We ran revPBE on SnSi2 in P3m1, no. 156 (remark: doubtful) and found that its electronic DOS in a window of about ±0.4 eV centered on the Fermi energy is 0.136 states/eV per atom.
When high quartz (silica) is calculated with HSE06@PBE, the calculated bandgap energy is 7.36 eV. In the lab, SiO2 (amorphous, fused silica) shows a band gap of 9.0 eV (298 K).